First-principles data

A silicon dopant on a gallium site (site 2 of 2) in ordered In₀.₅Ga₀.₅P in P1 (1/8 substitution) was studied in HSE06 (remark: doubtful: it includes the strain energy of another functional's geometry), where its substitutional energy equals 1.8 eV.

a (10-10)-oriented As₂Ti₆Zn surface in P-62m (d_slab = 11.9 Å) was studied in r2SCAN, where its surface energy per unit area equals 2.0 J/m².

Within PBEsol+SOC, Cl₂FrK in R-3m is found to have a volume per atom of 36 Å^3/atom.

A neutral vanadium vacancy defect in Co₇V in Fm-3m (supercell size: 32 atoms, chemical potential limit: Co-rich) was studied in PBEsol (remark: doubtful), where its formation energy equals 2.2 eV.

A neutral In vacancy (site 1 of 7) in In7GaP5As3 in P3m1 (48-atom cell) was studied in r2SCAN+SOC, where its computed gap between the highest occupied and lowest unoccupied levels equals 0.000 eV.

Within HSE06, a (100)-oriented Mg₂Pd₃Pt surface in Cmmm (d_slab = 6.0 Å) is found to have an E_vac − EF of 4.4 eV.

Within SevenNet-0 (machine-learned potential), a (10-10)-oriented Se₃Sn₂Sr surface in P-3m1 (d_slab = 14.8 Å) is found to have a surface energy per unit area of 0.3 J/m².

CaCo2Si2N in I4/mmm was studied in PBEsol+DMFT, where its largest screened d-shell local moment in the paramagnetic phase equals 0.134 Bohr magnetons, its instantaneous d-shell moment (maximum over sites) equals 1.339 Bohr magnetons and its quasiparticle mass enhancement equals 1.272.

Within PBEsol, CaGe₂MnPd in I-4m2 is found to have a volume per atom of 18 Å^3/atom.

Within PBEsol, a (100)-oriented Cu₄Pd₄Pt surface in I4/mmm (d_slab = 8.0 Å) is found to have a surface energy per unit area of 1.9 J/m².

Within PET-OMat-S (machine-learned potential), Cd substituting for Zn in CuZnGaSe3 in Cm (1 in 6) is found to have a substitutional energy of 0.3 eV.

The (110) surface of Ge2SnTe4 in C2/m (7.7 Å film) was studied in r2SCAN+SOC (remark: doubtful: it includes the strain energy of another functional's geometry), where its surface energy per unit area equals 0.2 J/m².

a (010)-oriented Nb₃Pd surface in Cmmm (d_slab = 8.7 Å) was studied in r2SCAN, where its mean nearest-neighbour (NN) spacing equals 2.737 Å, its z_max − z_min of the slab's atomic positions equals 6.611 Å and its minimum distance between any two atoms equals 2.724 Å.

Within r2SCAN, a (001)-oriented orthorhombic CoEuO₃ surface (d_slab = 10.5 Å) is found to have a net magnetization of 1.6 Bohr magnetons per atom.

a (100)-oriented Cu₄YZn₂ surface in I4/mmm (d_slab = 9.5 Å) was studied in PBEsol (remark: doubtful), where its DOS within ~0.2 eV of EF equals 0.404 states/eV per atom.

Within PBEsol+SOC, NdCu2In in Fm-3m is found to have a net magnetization of 0.8 Bohr magnetons per atom.

GeO₁₀Sb₃Sn in C2 was studied in r2SCAN, where its formation enthalpy equals -1.5 eV/atom.

A sulfur dopant on a selenium site (site 1 of 2) in 3R-NbSe₂ (1/32 substitution) was studied in r2SCAN+D3(BJ) (remark: doubtful: the cells may differ in a second way, such as a distortion that only some of them made, so their differences needn't come from the stated change), where its DOS within ~0.4 eV of EF equals 0.646 states/eV per atom.

AuMgPdZn in F-43m was studied in PBEsol, where its formation enthalpy equals -0.5 eV/atom.

A neutral carbon interstitial defect in N₅NbZr₄ in R-3m (supercell of 30 atoms) was studied in mBEEF, where its DOS within ~0.4 eV of EF equals 0.293 states/eV per atom.

Within PBEsol, Sn substituting for Ga in Ti2GaN in P63/mmc (1 in 8) is found to have a substitutional energy of 0.3 eV.

Within LDA, MoOI4 in I4/m is found to have a DOS within ~0.4 eV of EF of 0.504 states/eV per atom.

Within LDA, CaF₄Mg in P4/mmm (remark: doubtful: it includes the strain energy of another functional's geometry) is found to have a ΔH_mix relative to CaF₂ (Fm-3m) and MgF₂ (Fm-3m) of 41.12 meV per atom.

a (100)-oriented AgSSb surface in Pnma (d_slab = 12.3 Å) was studied in r2SCAN+D3(BJ)-ATM, where its CBM depth below vacuum equals 4.4 eV.

Within r2SCAN, a (110)-oriented MoO₄Sn surface in I4₁md (d_slab = 4.7 Å) (remark: not the ground state) is found to have a CBM depth below vacuum of 3.8 eV.

La4InGa2 in R-3m was studied in mBEEF, where its computed bandgap energy equals 0.0 eV.

Within HSE06, a (100)-oriented Ge₂La₂NSc₂ surface in I4/mmm (d_slab = 8.7 Å) is found to have a computed bandgap energy of 0.0 eV.

Mg₂N₂Zn in I4/mmm was studied in PET-OMat-S+D3(BJ) (machine-learned potential), where its formation enthalpy equals -0.6 eV/atom.

Within r2SCAN+D3(BJ), a magnesium dopant on a vanadium site in ordered VCl₁.₅Br₁.₅ in P-62m (1/6 substitution) is found to have a DOS within ~0.4 eV of EF of 0.455 states/eV per atom, a spin polarisation in the vicinity of the Fermi level of 99.95 %, a total magnetization of the cell of 9 Bohr magnetons and a max. atomic spin moment ms of 1.957 Bohr magnetons.

Within r2SCAN, Ag₂Al₇La₃ in R-3m is found to have a volume per atom of 21 Å^3/atom.

Within mBEEF, the neutral zirconium self-interstitial in GaNSc₂Zr in P4/mmm (supercell of 30 atoms) is found to have a DOS within ~0.4 eV of EF of 0.512 states/eV per atom.

Within r2SCAN, GeLa₆Te₅ in C2/m is found to have a minimum distance between any two atoms of 3.053 Å.